{"compound": "sapphire (aluminium oxide)", "system": "oxygen-site carbon complexed with aluminum-site carbon, C1-symmetric defect with net charge 0", "method": "PBEsol at r2SCAN's lattice", "d(C–C) at the defect [Å]": 1.352}
{"compound": "4H-silicon carbide", "system": "silicon-site vacancy complexed with antisite carbon on the silicon sublattice, 4H host, defect with charge -2 and Cs point-group symmetry", "method": "PBEsol at r2SCAN's lattice", "remark": "the ground state's spin is unsure; further local modes may be missing", "shortest C–C bond length at the defect [Å]": 1.559}
{"compound": "orthorhombic hafnium dioxide", "space_group": "Pca2_1, no. 29", "system": "oxygen-site carbon complexed with oxygen-site carbon, net charge -2, O site (CN = 3) + O site (CN = 4), symmetry C1", "method": "RPBE at r2SCAN's lattice", "d(C–C) at the defect [Å]": 1.533}